- HfZrO4 (Pc), Al on Hf's site next to a vacancy of O, polar orthorhombic phase, Hf and Zr in alternate (001) planes, charge 0, spin 1/2, on the O site with 2 Hf and 2 Zr at a mean 2.19 Å, about C1 symmetry, nucleus: Zr with 6 O at 2.03 to 2.26 Å, 3.52 Å from the atom with the most spin: DD-PBE0 on HSE06 geometries (remark: not checked against measurements) quadrupole coupling eQVzz/h of ⁹¹Zr -52.4 MHz
- monoclinic zirconium dioxide (P21/c), iron dopant on a zirconium site (Fe_Zr), charge -1, spin 5/2, about C1 symmetry, nucleus: Zr with 7 O at 2.03 to 2.31 Å, 3.83 Å from the atom with the most spin: HSE06 (remark: not checked against measurements) quadrupole coupling eQVzz/h of ⁹¹Zr -24.9 MHz, field-gradient asymmetry η 0.16